First-principles data

1. monoclinic Rb₃Sr₂USe₆ (C2/m): r2SCAN+rVV10 number of 4p electrons per rubidium atom in filled states 6.0, VBM-referenced center of mass of the occupied Rb 4p partial DOS -10.35 eV, number of 6d electrons per uranium atom in filled states 2.6, number of 5f electrons per uranium atom in filled states 2.8, VBM-referenced center of mass of the occupied U 5f partial DOS -0.53 eV, number of 4p electrons per selenium atom in filled states 5.0
2. monoclinic AgHgGe₂O₆ (C2/c): DFT-r2SCAN enthalpy of formation -1.15 eV/atom
3. Mn3CoRh2As3 (Amm2): DFT-r2SCAN Fermi-level DOS projected onto Mn 3d orbitals (per eV per Mn atom) 0.50, Fermi-level DOS projected onto Co 3d orbitals (per eV per Co atom) 0.93, Fermi-level DOS projected onto Rh 4d orbitals (per eV per Rh atom) 0.64, Fermi-level DOS projected onto As 4s orbitals (per eV per As atom) 0.034, Fermi-level DOS projected onto As 4p orbitals (per eV per As atom) 0.32
4. Cu2Mn3Cr(PO4)6 (P1): r2SCAN+U effective density of states for holes at T = 300 K 1.5e+20 cm^-3, separation of the two highest valence bands in the VBM spin channel 0.26 eV, energy distance to the opposite-spin VBM 0.11 eV
5. KHgF4 (I4/mcm): DFT-r2SCAN volume 16.8 Å3/atom
6. monoclinic Pa₂H₄Te₃ (C2/m): DFT-r2SCAN volume 16.9 Å3/atom
7. orthorhombic TiTa₆Rh (Amm2): DFT-r2SCAN electric field gradient Vzz at Ti 0.44 ×10²¹ V/m², EFG asymmetry parameter η at the Ti site 0.88, absolute value of eQV_zz/h at the titanium nucleus 2.62 MHz, highest Ti NQR frequency 0.515 MHz, electric field gradient Vzz at Rh 10.2 ×10²¹ V/m², EFG asymmetry parameter η at the Rh site 0.23
8. rhombohedral LuNb₃(PO₄)₆ (R3): DFT-r2SCAN energy offset between the first and second valence bands 0.00 eV